Calculated properties

- CoFeNiPt in P2/m, ε_biax = +2% in the (100) plane: EAM (force field) E_strained − E_unstrained 9.199 meV atom⁻¹, average of the two in-plane principal stresses (tension taken as positive) 6.055 GPa
- FeO5TeV2 in Cm: hybrid DFT (HSE06) calculated E_gap 0.0 eV
- Ba3GeTe4 in P4/mmm: DFT (LDA) calculated E_gap 0.8 eV
- Ag2Al in Cmmm: DFT (PBEsol) mean atomic volume 16 Å^3/atom
- CrMg6 in Fm-3m: hybrid DFT (HSE06) (remark: not the ground state) mean atomic volume 24 Å^3/atom
- CH4N2Se in P-421m, +3% biaxial strain in the (001) plane: HSE06+D3 calculated lowest direct bandgap 4.771 eV
- ordered PtGe0.5Si0.5 in P4/nmm: PET-OMat-S (machine-learned potential) second-order elastic constant C44 52.38 GPa, Poisson's ratio (Voigt–Reuss–Hill average) 0.365
- HgB2C8N8 in P-3m1: HSE06+D3 effective mass of electrons 1.37 m₀
- AsHgP in P3m1: DFT (r2SCAN) (remark: doubtful: it relaxed to a cell whose proportions differ from the given one's by over 8%; without LO-TO splitting) top zone-centre optical mode 429 cm^-1
- δ-molybdenum monocarbide: DFT (r2SCAN) density of electronic states g(E) within roughly 0.2 eV on either side of the Fermi level 0.637 states/eV per atom, mean Fermi speed 5.936 10⁵ m/s, energy relative to the WC-type phase 315.2 meV atom⁻¹
- Cd2Hg8Se3STe6 in Pm: DFT (PBEsol) enthalpy of formation -0.2 eV atom⁻¹
- CuPd6 in R-3: EAM (force field) mean atomic volume 14 Å^3/atom
- In3Mn2Ni in P4/mmm: DFT (PBEsol) net magnetization 1.0 Bohr magnetons per atom
- Y3InN2 in P63/mmc, at 4 GPa: DFT (PBEsol) mean atomic volume 18 Å^3/atom
- ordered Pd4Se0.5S0.5 in P-4, uniaxial strain ∥ [100]: +1.6%: DFT (r2SCAN) unit-cell parameter c 5.616 Å, ρ_calc 10.33 g cm⁻³, average distance from each atom to its closest neighbor 2.413 Å, shortest Se nearest-neighbour distance 2.460 Å, longest Se bond length in the first coordination shell 2.540 Å, average transverse strain -0.575 %
- AlCa2NbO6 in C2/m: r2SCANh calculated lowest direct bandgap 4.754 eV
- B3Mn5 in I4/mcm: MACE-MPA-0 (machine-learned potential) second-order elastic constant C44 188.8 GPa, Poisson's ratio (Voigt–Reuss–Hill average) 0.216, longitudinal wave velocity of the polycrystalline aggregate 8.047 km s⁻¹, S-wave velocity of the polycrystalline material 4.841 km s⁻¹, elastic Debye temperature θD 775.2 K
- Au3Hf5 in P4/mmm: MACE-MPA-0 (machine-learned potential) bulk modulus B0 142 GPa
- rhombohedral double perovskite Ba2BiO6Sb: DFT (PBEsol) enthalpy of formation -2.2 eV atom⁻¹
- Ba2Se3Sr2Te in Pmmm: DFT (PBEsol) (remark: doubtful) effective mass of electrons 0.36 m₀
- Hg2Y3 in P4/mmm, pressurized to 6 GPa: hybrid DFT (HSE06) density of electronic states g(E) within roughly 0.2 eV on either side of the Fermi level 0.625 states/eV per atom
- Al5Ir3Pt2 in P4/mmm: mBEEF density of electronic states g(E) within roughly 0.2 eV on either side of the Fermi level 0.213 states/eV per atom
- C2Hf3ScTe2 in P-3m1, P-3m1 ordering, 0% unlike pairs: DFT (PBEsol) enthalpy of formation -0.9 eV atom⁻¹
- LuO4W in C2/c: DFT (PBEsol) calculated E_gap 0.0 eV